Calculated properties

With hybrid DFT (HSE06), we obtain for TlLaHf<sub>2</sub>S<sub>6</sub> (space group Pmn2<sub>1</sub>) a calculated E<sub>g</sub>^dir of 1.76 eV. Calculations on KAsO<sub>3</sub> (space group R-3) with DFT (r2SCAN) yield a calculated E<sub>g</sub>^dir of 4.35 eV.